| formula | symmetry | case | theory | result |
|---|---|---|---|---|
| Fe2Nd2O3Se2(100) surface | I4/mmm, no. 139 | 3.9 Å film | PBEsol | mean distance to the nearest neighbour 2.208 Å; distance between the film's outermost nuclei 4.085 Å; shortest distance between two atoms 2.008 Å |
| LaZn2Al2 intermetallic | I4/mmm, no. 139 | - | LDA | density of states within about 0.4 eV of the Fermi level 0.331 states/eV per atom |
| Cr2TaNbF12 (chromium tantalum niobium fluoride) | I4/mmm, no. 139 | - | PBEsol | volume 16 Å³ per atom |
| NaZnP | P63/mmc | - | r2SCAN | calculated widest gap near the Fermi level 1.639 eV; calculated gap between filled and empty levels 1.639 eV |